compound & symmetry & experimental value & theory & remark & net magnetic moment [μB/atom] \\
\hline
orthorhombic Au2 Ba1 Ge1 Se4 & I222 & - & r2SCAN+rVV10 & - & 0.00 \\
rhombohedral Al1 Bi3 Mn7 O24 Sr4 & R3 & - & HSE & - & 0.08 \\
tetragonal magnesium indium telluride (MgIn$_2$Te$_4$) & P-42c & - & r2SCAN+rVV10 & - & 0.00 \\
LuSiO2(BO3) & P21/c & - & r²SCAN & - & 0.00 \\
monoclinic B2 Hf1 Ni1 O6 & C2/c & - & r2SCAN+U & - & 0.00 \\
rhombohedral Al3 Lu1 S6 & R3m & - & HSE06+D3 & - & 0.00 \\
monoclinic Ca1 Mg3 O12 Si4 & P2/c & - & r²SCAN & - & 0.00 \\
ThCoGeN & P4/nmm & - & r²SCAN & - & 0.00 \\
V4N5 & I4/m & - & r²SCAN & - & 0.00 \\
rhombohedral Cd4 Hg1 Te5 & R3m & - & r2SCAN+rVV10 & - & 0.00 \\
rhombohedral As2 Ge2 Te5 & R3m & - & rev-vdW-DF2 & - & 0.00 \\
hexagonal magnesia (MgO) & P-6m2 & - & r²SCAN & - & 0.00 \\
trigonal B28 In9 N37 & P3 & - & r²SCAN & - & 0.00 \\
monoclinic O7 Sb2 Zr1 & C2/c & - & r²SCAN & - & 0.00 \\
rhombohedral O1 Sc3 & R-3m & - & r²SCAN & the magnetic order is undecided & 0.20 \\
inverse spinel magnesium ferrite & P4$_1$22 & MgFe2O4 (spinel, Fd-3m): saturation moment per atom = 0.157 μB (0 K) & r²SCAN & - & 0.00 \\
monoclinic B12 Ba11 Ca6 Mg1 N24 & Cm & - & r2SCAN+rVV10 & - & 0.00 \\
γ-P3N5 & Imm2 & - & r²SCAN & - & 0.00 \\
Mg10Ni5Sc4O21 & C2/m & - & HSE & - & 0.00 \\
triclinic Mo1 Na4 O5 & P-1 & - & r²SCAN & - & 0.00 \\
monoclinic O4 Sn2 Zr1 & P2$_1$/c & - & r2SCAN+rVV10 & - & 0.00 \\
monoclinic Ag1 Au1 Se1 & C2/m & - & r²SCAN & - & 0.00 \\
In4Al5Sb9 & I-4m2 & - & r2SCAN+rVV10 & - & 0.00 \\
orthorhombic SmInO$_3$ & - & - & r²SCAN & 4f moments left out & 0.00 \\
rhombohedral C2 Hf2 La1 N2 Nb1 & R-3m & - & r²SCAN & - & 0.00 \\
B2S3 & Ama2 & - & optB86b-vdW & - & 0.00 \\
tetragonal Ga3 Ni2 & P-4c2 & - & r²SCAN & - & 0.00 \\
tetragonal Ag1 As1 O1 Th1 & P4/nmm & - & r²SCAN & - & 0.00 \\
orthorhombic Al2 N1 Nd3 O7 Sr1 & Amm2 & - & r²SCAN & 4f moments left out & 0.00 \\
monoclinic In2 P2 S5 Se3 & P2 & - & HSE06+D3 & - & 0.00 \\
monoclinic N1 O3 Sr2 V1 & P2$_1$/c & - & r²SCAN & - & 0.00 \\
orthorhombic Hf3 In1 N5 & Cmcm & - & r²SCAN & - & 0.00 \\